Simulation summary

crystal; space group; method; electron effective mass m* [mₑ]
CuIn₅S₄Se₄; No. 111; EV93; 0.19